With HSE06 hybrid DFT, we obtain for monoclinic BaGeAs2O8 (space group C2/m) (-1% (001) biaxial strain) a calculated lowest direct band-gap energy E_dir of 5.298 eV, an E(ε) − E(0) of 1.731 meV/atom and an average in-plane stress (σ_xx + σ_yy)/2 (tensile > 0) of -1.976 GPa.
With r2SCAN meta-GGA, we obtain for Ga3SbS3 (space group Cm) a calculated lowest direct band-gap energy E_dir of 0.442 eV.